Compound & Symmetry & Method & Remark & Maximum zone-center phonon frequency (no LO-TO splitting) [cm-1] \\
\hline
ordered Sr$_{0.5}$Ca$_{0.5}$ZrO$_3$ & P4/mmm, #123 & DFT (PBE) & without LO-TO splitting & 811 \\